Nb2Si [I4/mcm], (100) surface, 6.1 Å film by r2SCAN+SOC -> density of states within about 0.2 eV of the Fermi level 1.454 states/eV per atom
WMo(010) slab [No. 38], film thickness 6.7 Å by r2SCAN+SOC (remark: doubtful) -> density of states within about 0.2 eV of the Fermi level 0.913 states/eV per atom
Zr$_4$CN(110) slab [No. 109], film thickness 10.8 Å by DFT (r2SCAN) -> density of states within about 0.2 eV of the Fermi level 0.608 states/eV per atom
TaPt$_2$(001) slab [No. 139], film thickness 16.8 Å by r2SCAN+SOC -> density of states within about 0.2 eV of the Fermi level 0.473 states/eV per atom
Co$_3$Si(100) slab [No. 139], film thickness 5.3 Å by BLYP -> density of states within about 0.2 eV of the Fermi level 1.377 states/eV per atom, spin polarisation near the Fermi level -66.35 %, largest spin moment on one atom 1.679 μB
Rh$_3$Ga, film, in (111) orientation,, ~13 Å thick by DFT (r2SCAN) -> density of states within about 0.2 eV of the Fermi level 1.155 states/eV per atom
RhPt$_2$Al$_4$ [No. 166] by DFT-PBEsol -> density of states within about 0.2 eV of the Fermi level 0.148 states/eV per atom, shear modulus (Hill average) 90.91 GPa, Young's modulus (Hill average) 232.5 GPa, elastic constant C11 301.9 GPa, elastic constant C12 118.2 GPa, elastic constant C13 110.4 GPa
La$_3$Bi$_2$Te [No. 71] by DFT-PBEsol -> density of states within about 0.2 eV of the Fermi level 0.383 states/eV per atom, shear modulus (Hill average) 29.23 GPa, Young's modulus (Hill average) 74.67 GPa, Poisson's ratio (Hill average) 0.277, longitudinal speed of sound in a polycrystal 3.499 km/s, transverse speed of sound in a polycrystal 1.943 km/s
Ti$_2$VGe$_2$(100) slab [No. 127], film thickness 6.5 Å by DFT (r2SCAN) -> density of states within about 0.2 eV of the Fermi level 0.520 states/eV per atom, spin polarisation near the Fermi level -36.54 %, largest spin moment on one atom 2.230 μB
Ca$_2$Ag(110) slab [No. 62], film thickness 5.3 Å by r2SCAN+SOC (remark: doubtful) -> density of states within about 0.2 eV of the Fermi level 0.707 states/eV per atom
FeCo$_2$Pt, film, in (100) orientation,, ca. 7 Å thick, outermost iron exchanged for copper by HISS -> density of states within about 0.2 eV of the Fermi level 0.205 states/eV per atom, spin polarisation near the Fermi level -16.16 %, largest spin moment on one atom 3.381 μB
Zr$_3$Mn$_2$Zn [No. 123] by r2SCAN+SOC -> density of states within about 0.2 eV of the Fermi level 0.805 states/eV per atom
Rh4Pt5Zn [P4/mmm], (110) surface, 3.9 Å film by DFT-PBEsol -> density of states within about 0.2 eV of the Fermi level 1.759 states/eV per atom
V$_4$WRu, film, in (110) orientation,, ~8 Å thick by HSE12 -> density of states within about 0.2 eV of the Fermi level 0.536 states/eV per atom
RuFeRhGa [F-43m], (110) surface, 4.2 Å film by WC -> density of states within about 0.2 eV of the Fermi level 1.165 states/eV per atom, spin polarisation near the Fermi level 18.34 %, largest spin moment on one atom 2.919 μB
L10 VRh(101) slab, film thickness 6.5 Å by hybrid DFT (HSE06) -> density of states within about 0.2 eV of the Fermi level 0.725 states/eV per atom
Ag$_2$In$_3$ [No. 127] by vdW-DF-cx (remark: doubtful) -> density of states within about 0.2 eV of the Fermi level 0.369 states/eV per atom
LaYAgCu, film, in (110) orientation,, ca. 8 Å thick, outermost silver exchanged for cadmium by HSE12s (remark: doubtful) -> density of states within about 0.2 eV of the Fermi level 0.800 states/eV per atom
CoPt$_2$Pd$_2$(110) slab [No. 139], film thickness 7.6 Å by DFT (r2SCAN) -> density of states within about 0.2 eV of the Fermi level 1.011 states/eV per atom, spin polarisation near the Fermi level -30.31 %, largest spin moment on one atom 2.322 μB
SrMgAgAl$_2$(010) slab [No. 44], film thickness 4.5 Å by DFT-PBEsol -> density of states within about 0.2 eV of the Fermi level 0.618 states/eV per atom
Y3PtAl3Ge2 [P-62m], (10-10) surface, 18.0 Å film by hybrid DFT (HSE06) -> density of states within about 0.2 eV of the Fermi level 0.268 states/eV per atom
Ge$_9$C(010) slab [No. 8], film thickness 3.9 Å by DFT-PBEsol -> density of states within about 0.2 eV of the Fermi level 0.246 states/eV per atom
PdAu$_2$Zn$_6$(100) slab [No. 12], film thickness 16.7 Å by optPBE-vdW -> density of states within about 0.2 eV of the Fermi level 0.309 states/eV per atom
IrRhZn4Si2, (11-20) film, about 8 Å thick, with Co for the outermost Ir by DFT (r2SCAN) -> density of states within about 0.2 eV of the Fermi level 0.335 states/eV per atom
Ti$_2$Pt$_3$(001) slab [No. 63], film thickness 9.2 Å by hybrid DFT (HSE06) -> density of states within about 0.2 eV of the Fermi level 0.427 states/eV per atom
SrRh$_2$Sn$_2$(101) slab [No. 139], film thickness 12.3 Å by hybrid DFT (HSE06) -> density of states within about 0.2 eV of the Fermi level 0.479 states/eV per atom
MnRuSe$_2$ [No. 115], two-dimensional structure, thickness of 4 layers by rVV10 -> density of states within about 0.2 eV of the Fermi level 0.557 states/eV per atom, spin polarisation near the Fermi level -4.93 %, largest spin moment on one atom 2.639 μB
Ag$_2$Cu$_2$In [No. 166] by DFT (r2SCAN) -> density of states within about 0.2 eV of the Fermi level 0.273 states/eV per atom
Ti$_3$Al$_7$(110) slab [No. 12], film thickness 7.5 Å by DFT (r2SCAN) -> density of states within about 0.2 eV of the Fermi level 0.466 states/eV per atom
TaVGe [No. 129] by DFT-PBEsol -> density of states within about 0.2 eV of the Fermi level 0.570 states/eV per atom
Ba2Zn, (110) film, about 12 Å thick by DFT (LDA) -> density of states within about 0.2 eV of the Fermi level 1.114 states/eV per atom
IrB (iridium monoboride), film, in (11$\bar{2}$0) orientation,, ca. 14 Å thick, outermost iridium exchanged for rhodium by hybrid DFT (HSE06) -> density of states within about 0.2 eV of the Fermi level 0.311 states/eV per atom